Simulation summary

Within r2SCAN meta-GGA, an O atom (bonded to 1 In and 2 Zn; to 2 In and 2 Zn without the defect; 2.94 Å from the defect) at an O vacancy holding one H (charge -1; as H on metal; the missing O was bonded to 1 In, 1 Ga and 2 Zn; nearest metals Zn at 1.9 Å, Ga at 1.9 Å, In at 2.3 Å, Zn at 2.4 Å and Ga at 3.5 Å) in InGaZnO₄ in a low-density amorphous state at 5.53 g/cm³ (remark: not checked against measurements; a learned potential made the glass; it may ionize in a larger cell; metals trap two of the electrons, and in HSE06 such forms are almost never as stable as charge +1; without the cell's charged background, about 0.2 eV higher per unit of positive charge; with the core hole its sign may differ) is found to have an initial-state O 1s core-level shift (CLS) from the mean O binding energy in the defect-free film of -0.29 eV and a defect-induced initial-state shift in the O 1s binding energy of the same atom of -0.51 eV.